Calculated properties

At the HSE06 level, Al2Ge3 (Fmmm) shows a ΔH_f of 0.3 eV per atom.